DFT results

crystal & symmetry & case & functional & adsorption energy of H2O on a metal or metalloid ion [eV] & adsorption energy of NH3 on a metal or metalloid ion [eV] & adsorption energy of H2O on a metal or metalloid ion less that of NH3 [eV] \\
\hline
WO3 (tungsten trioxide) & #19 & (201)-oriented surface, on: cation & r2SCAN+U & -1.31 & -1.71 & 0.39 \\
MoO4Pd & #15 & (110)-oriented surface, on: cation & r2SCAN+U & -0.32 & -0.87 & 0.55 \\
bronze-phase titanium dioxide & - & (001)-oriented surface, on: cation & r2SCAN meta-GGA & -0.56 & -0.72 & 0.16 \\
Al3HgLiO12Si3 & #2 & (001)-oriented surface, on: cation & r2SCAN meta-GGA & -0.76 & -1.17 & 0.41 \\